First-principles data

EAM (force field) predicts that W4Cu (I4/m) has a bulk modulus of 229 GPa.